DFT results

splitting of chemisorbed CCC into adsorbed C2 and adsorbed C on C54-TiSi2(111) terminated by Si | RPBE//rev-vdW-DF2 (remark: the surface itself rearranges) | activation barrier relative to the adsorbed reactant: 1.27 eV
the transition state of the gas-phase reaction Ru(dmbd)(CO)2 + SiH3NHSiH3 → RuH(N(SiH3)2)(dmbd)(CO)2, singlet path; second reactant: a molecular model of an imide bridge; surface modeled: silicon nitride; dmbd: 2,3-dimethylbutadiene | ωB97X-D3(BJ) | imag. freq. (abs. value): 1105 cm^-1 | total Hirshfeld charge of the reactant 1 fragment: 0.32 e
Mo(110) surface with a 1/2 ML (2×1) oxygen overlayer in threefold sites, C atom (bonded to H, C and N; one of 2 alike) of intact adsorbed imidazole, surface coverage 0.89 nm⁻² | PBEsol ΔSCF on r²SCAN+rVV10 geometries (remark: its lab check passed, but had no case like this; at best metastable, as a reacted form is lower) | binding energy Eb of the carbon 1s level with respect to the Fermi energy after calibration to one experimental line: 285.57 eV
hydroxylated monoclinic ZrO2(-111), with 4.5 bridging OH per nm², bis(cyclopentadienyl)ruthenium adsorbed, 1.33 nm² cell | r²SCAN+rVV10 | minimum interatomic distance between H of the adsorbed molecule and Zr of the substrate surface: 2.57 Å | q_Bader of the adsorbed molecule: 0.03 e
reactant complex of the gas-phase reaction Hf(CH3)2Cp2 + Si(OH)(OSiH3)3 → Hf(OSi(OSiH3)3)(CH3)Cp2 + CH4, singlet; second reactant: a molecular model of a lone silanol; surface modeled: silica | r²SCAN-D4//ωB97X-D3(BJ) (remark: not checked against measurements) | relative enthalpy at 298 K (vs. separated reactants): -28.1 kJ/mol
one Mo atom on free-standing pristine monolayer 1H-MoS2, at 2% biaxial tension, at the highest point of the minimum-energy path through the sheet | r²SCAN+rVV10 | perpendicular distance from the mid-plane of the sheet: 0.31 Å | Bader partial charge of molybdenum: 1.08 e | Hirshfeld atomic spin moment, Mo: 0.06 μ_B | net spin moment: 2 μ_B | minimum Mo–S distance: 2.39 Å | d(Mo-Mo)_min: 2.41 Å
a-In–Ga–Zn–O with cation ratio In:Ga:Zn = 5:1:3, O atom (neighbours Zn at 2.07 Å (which has 4 O), In at 2.13 Å (5 O), In at 2.17 Å (6 O), In at 2.18 Å (6 O)), non-defective cell, melt-quench realization 4, spectrum broadened by 1 eV, photon energies calibrated using the experimental ZnO peak | r²SCAN with half a core hole (remark: not checked against measurements; a learned potential made the glass) | maximum cross-section σ_max of the 1st of 4 O K-edge absorption peaks: 0.91 Mb | absolute height of the 2nd of 4 peaks in the oxygen K-edge absorption spectrum: 0.97 Mb | O K-edge NEXAFS cross section at the 3rd of 4 maxima: 0.88 Mb | photoabsorption cross-section σ at O K-edge peak 4 of 4: 0.86 Mb
trimethylindium adsorbed on clean Cu2O(111), associative (non-dissociative) adsorption at 0.81 nm⁻² | r²SCAN+rVV10 (remark: partly dissociated, with a bond stretched by over 18%; the surface is metastable, as it has a lower form) | substrate deformation energy E_def,sub: 0.59 eV | ΔE_def of the adsorbate: 1.78 eV | interaction term of the adsorption energy, with adsorbate and surface in their deformed geometries: -4.61 eV | dispersion component of the adsorption energy from the nonlocal correlation functional: -0.46 eV
β-Si3N4 (0001) with surface densities of 6.0 nm⁻² for NH2 and 6.0 nm⁻² for NH, Si atom (bonded to 2 H and 2 I, and to N of the surface) of intact adsorbed SiH2I2, surface coverage 0.67 nm⁻² | r²SCAN+rVV10 | Si-H bond length (min): 1.47 Å | maximum bond distance r_max(Si–H): 1.48 Å | Si-I bond length (min): 2.48 Å | maximum bond distance r_max(Si–I): 2.70 Å | adsorbate–substrate bond distance d(Si–N): 1.97 Å | Δz above the uppermost heavy atom of the adsorbate-free surface: 1.6 Å
the gas-phase dissociative ionization e⁻ + InH2(OH) → InH2⁺ + OH + 2 e⁻ | PBE0-D3(BJ)//ωB97X-D3(BJ) (remark: not checked against measurements) | 0 K thermochemical limit for the reaction: 10.49 eV
intermetallic Li2PdGa (F-43m, no. 216) | TASK (remark: not checked against measurements) | total Fermi surface area, summed over both spins: 36.8 Å⁻² | mean Fermi velocity vF: 10.5 ×10⁵ m/s | density of states at the Fermi level: 0.318 states/(eV atom)
transition structure for gas-phase silyl-group transfer between SnCl4 and SiH2Cl2 to form Sn(SiHCl2)Cl3 and HCl, on the singlet surface | ωB97X-D3(BJ) | imag. freq. (abs. value): 1314 cm^-1 | bond length d_Sn–H of the additional bond between the two reacting species: 1.99 Å | bond order (Mayer) of the additional Sn···H bonding interaction between the reactants: 0.20 | total Hirshfeld charge of the reactant 1 fragment: -0.11 e